Simulation summary

Q: What does HISS give for (V_N + F) near the interface of polar-oriented GaN with overlying SiO2 (3.9 Å into the GaN from interface 1, the Ga face, (0001), of GaN against SiO2) (remark: one site in one model; the same calculation in HSE06 missed its lab check)?
A: The ε(+2/0) − E_VBM, GaN is 2.97 eV.

Task: estimate the DFT-r2SCAN result for N on O's site near the interface of Al2SiO5 on GaN(0001) (0.8 Å into the amorphous Al2SiO5 from interface 1, the Ga face, (0001), of GaN against Al2SiO5, at a site bonded to 2 Al + 1 Ga) (remark: one site in one model; a metastable level in HSE06; the glass itself may hold the carrier; not converged with the cell's size; the same calculation in HSE06 missed its lab check).
Answer: ε(+1/0) − E_VBM, GaN 0.16 eV

Q: What does TASK give for C on Ga's site with added H near the interface of Al2O3 on GaN(0001) (1.3 Å into the GaN from interface 1, the Ga face, (0001), of GaN against Al2O3) (remark: one site in one model; a metastable level in HSE06; the passivant doesn't stay bonded at the defect; the same calculation in HSE06 missed its lab check)?
A: The ε(+1/0) − E_VBM, GaN is 0.66 eV.